Calculated properties

Crystal, Space group, Method, Result
rhombohedral Y2P, "R-3m, #166", r²SCAN+rVV10, product of resistivity and electron mean free path along the least favourable axis 107 ×10⁻¹⁶ Ω m²
tetragonal InSrBa2, "P4/mmm, #123", DFT (r2SCAN), product of resistivity and electron mean free path along the least favourable axis 100 ×10⁻¹⁶ Ω m²
tetragonal RuMnCrGe, "I-4m2, #119", DFT (r2SCAN), product of resistivity and electron mean free path along the least favourable axis 21.6 ×10⁻¹⁶ Ω m²; degree of spin polarization of the current -15 %
trigonal Al4GaFe7, "P-3m1, #164", DFT (r2SCAN), product of resistivity and electron mean free path along the least favourable axis 15.8 ×10⁻¹⁶ Ω m²; degree of spin polarization of the current 84 %